Q: What does hybrid DFT (HSE06) give for a slab model of the (110) surface of molybdenum phosphide (≈8 Å thick, P → N substitution at the outermost P sites)?
A: The work function is 3.90 eV.

Q: What does SCAN+rVV10 give for the (001) facet of Sc2N (I41/amd, no. 141) (11.8 Å thin film)?
A: The work function is 2.90 eV.

Q: What does mBEEF give for the (010) facet of Au4AgSn (C2/m, no. 12) (13.2 Å thin film)?
A: The work function is 4.94 eV.

Task: estimate the rMS-RPBEl result for the (010) surface of HfIn2 (Cmmm) (6.7 Å film).
Answer: work function 3.88 eV